Simulation summary

At the GGA-PBEsol level, monoclinic NiPd2Pt2 in Cm shows a mean distance from Ni to its 12 nearest neighbours of 2.698 Å and a mean distance from Pd to its 12 nearest neighbours of 2.709 Å.

At the GGA-PBE level, orthorhombic Au2Ni3Pd2Pt in Fmm2 shows a mean distance from Ni to its 12 nearest neighbours of 2.739 Å.

At the GGA-PBE level, monoclinic Fe3NiPt2 in C2/m shows a mean distance from Ni to its 12 nearest neighbours of 2.649 Å and a mean distance from Pt to its 12 nearest neighbours of 2.660 Å.